LuInH₄F₂ in I4/mmm; r2SCAN; calculated Eg 2.57 eV
hexagonal WO3 in P6/mmm, +2% biaxial strain in the (11-20) plane, other dimensions held; DD-RSH-CAM; calculated Eg 1.80 eV [experiment: WO3 (hexagonal, P6/mmm): optical gap = 3.17 eV (nanostructure, hydrothermal nanosheet film grown with 20% ethanol, UV-Vis Tauc plot)]
Mn₃Ga in P6₃/mmc; HSE06; calculated Eg 0.00 eV [experiment: Mn3Ga (tetragonal DO22, I4/mmm): band gap = 0 eV (a metal, no gap)]
NbPt₂SSe₅ in P3m1, at 2 GPa; LDA; calculated Eg 0.00 eV
Cs3K2AuSb2 in R-3m, on the lattice of Cs3K2AuAs2; HSE06; calculated Eg 1.90 eV
Zn₄P₂BrCl in I-4; HSE06; calculated Eg 2.87 eV
C₆H₁₀Te₆ in C2, at 6 GPa; r2SCAN+rVV10; calculated Eg 0.00 eV
Mg2Si in Fm-3m, +1.6% uniaxial strain along [111]; GW (G₀W₀@PBE); calculated Eg 0.55 eV [experiment: unstrained Mg2Si (antifluorite, Fm-3m): band gap = 0.77 eV (0 K, indirect)]